First-principles data

With r²SCAN+rVV10, we obtain for a freestanding ($\bar{1}$11)-oriented monoclinic Hf$_{0.5}$Zr$_{0.5}$O$_2$ (P21/c) thin film with a thickness of 5 cation layers (Hf and Zr alternating plane by plane, 4 surface O swapped one-for-one for NH on each side of a cell of area 44 Å²) (remark: not checked against measurements; sensitive to the arrangement of H) a mean bond length in cation layer 1 (counted from the face with the higher vacuum level) of 2.162 Å, a mean bond length in cation layer 2 (counted from the face with the higher vacuum level) of 2.137 Å, a mean bond length in cation layer 3 (counted from the face with the higher vacuum level) of 2.132 Å, a mean bond length in cation layer 4 (counted from the face with the higher vacuum level) of 2.145 Å and a mean bond length in cation layer 5 (counted from the face with the higher vacuum level) of 2.146 Å.
With r²SCAN+rVV10, we obtain for a free-standing HfO$_2$ slab (parent phase: polar orthorhombic Pca21, orientation: (011), cation layers: 12) (spontaneous polarization along c, positive termination takes up 1 OH⁻ and negative termination 1 H⁺, both per 37 Å²) (remark: not checked against measurements) a mean bond length in cation layer 1 (counted from the polarization's positive face) of 2.075 Å, a mean bond length in cation layer 2 (counted from the polarization's positive face) of 2.126 Å, a mean bond length in cation layer 3 (counted from the polarization's positive face) of 2.134 Å, a mean bond length in cation layer 4 (counted from the polarization's positive face) of 2.131 Å, a mean bond length in cation layer 5 (counted from the polarization's positive face) of 2.132 Å and a mean bond length in cation layer 6 (counted from the polarization's positive face) of 2.131 Å.
Calculations on a free-standing (101) slab of tetragonal (P42/nmc) ZrO$_2$ with 2 cation layers (indices referred to a 3.6 × 3.6 × 5.2 Å cell, in-plane lattice parameters optimized, as-cut areas used, clean surfaces) with r²SCAN+rVV10 (remark: not checked against measurements; the film left that phase as it relaxed, and what it became depends on the search) yield a mean bond length in cation layer 1 (counted from the surface, mean of both faces) of 2.157 Å.